Calculated properties

Formula & Case & Functional & Remark & Shortest bond from adsorbate Si to surface Si [Å] & Longest I-Si bond length within the adsorbate [Å] & Si-H bond length within the adsorbate [Å] \\
\hline
SiHI2 adsorbed on Si-terminated tetragonal MoSi2(112) precovered with 16.9 Si per nm² & 1.24 nm² cell & rev-vdW-DF2 & the surface itself rearranges; the layer rearranges into a lower form than its reference; the layer has a lower arrangement that the search missed & 2.36 & 2.50 & 1.50 \\